AlB2-type ZrB₂ in P6/mmm by rev-vdW-DF2 -> frequency of the lowest Γ-point optical mode (negative values denote imaginary frequencies) 451.9 cm-1
GeSi2N4 in Imma, +0.8% biaxial strain in the (001) plane by GFN1-xTB (tight binding) -> frequency of the lowest Γ-point optical mode (negative values denote imaginary frequencies) 105.5 cm-1
CdSnO2 in P4mm, at 2 GPa by rev-vdW-DF2 -> frequency of the lowest Γ-point optical mode (negative values denote imaginary frequencies) 112.1 cm-1
PtSSe, isolated sheet by r²SCAN -> frequency of the lowest Γ-point optical mode (negative values denote imaginary frequencies) 208.6 cm-1
MgCdSe2 in R3m by PET-MAD-S 1.6 (machine-learned potential) -> frequency of the lowest Γ-point optical mode (negative values denote imaginary frequencies) 46.95 cm-1
NiAl2 in P-3m1, -2.4% uniaxial strain along [0001] by rev-vdW-DF2 -> frequency of the lowest Γ-point optical mode (negative values denote imaginary frequencies) 177.9 cm-1
NbOBr3 in C2/m, on the lattice of PaOBr3 by rVV10 -> frequency of the lowest Γ-point optical mode (negative values denote imaginary frequencies) 14.77 cm-1
CdHgSeTe in P3m1 by GGA-PBEsol -> frequency of the lowest Γ-point optical mode (negative values denote imaginary frequencies) 23.97 cm-1